Ag3SnGe3SiP6 in Cm by r2SCAN with the gap of HSE06, with independent particles => film extinction coefficient at 365 nm 2.48, real part of the film's complex refractive index at 365 nm 4.07
CaCuO₂ in Cmmm by r2SCAN+U => largest site-resolved magnetic moment 0.58 Bohr magnetons, magnetisation μ0M 0.00 T, energetic preference for ferromagnetism over the lowest-lying alternative ordering -122 meV per magnetic atom; vs experiment: CaCuO2 (P4/mmm): ordered moment 0.51 μB (for Cu)